LAK ΔSCF on r2SCAN geometries gives an O atom (of a hydroxyl; neighbours Zn at 2.05 Å (which has 4 O), Zn at 2.09 Å (5 O), In at 2.28 Å (6 O); H at 0.971 Å; 0.97 Å from the defect) at interstitial H (charge +1; as a hydroxyl; nearest metals Zn at 2.3 Å, Zn at 2.3 Å, Zn at 2.5 Å, In at 2.6 Å and Ga at 2.9 Å) in amorphous InGaZnO4 (remark: a learned potential made the glass; without the cell's charged background, about 0.2 eV higher per unit of positive charge) an O 1s binding energy relative to the average for oxygen in the defect-free film of 2.09 eV.